compound; case; method; remark; core-level Zn 2p3/2 binding energy (from the vacuum level of the adsorbate-free surface, calibrated to one measured line) [eV]
hydroxylated wurtzite ZnO(0001), with 5.6 bridging OH per nm²; "surface Zn atom (bonded to 4 O; 1.3 Å below the adsorbate-free surface's top heavy atom; one of 4 alike) beside reacted GaEt3 (split into C4H10Ga (on O) and C2H5 (on Zn)), coverage 0.92 per nm²"; PBEsol ΔSCF on r2SCAN+rVV10 geometries; "its lab check passed, but had no case like this; the slab has an unscreened polarization field; the slab's own field lowers the top's lines by roughly 0.2 eV against the substrate's; its calibration, in a metal, may not carry over; other products may be lower"; 1024.49